Calculated properties

compound; space group; method; density [g/cm³]; E_compound − E_competing phases [meV/atom]
C₂Cl₄F₂; C2/m; r2SCAN+D4; 2.15; 44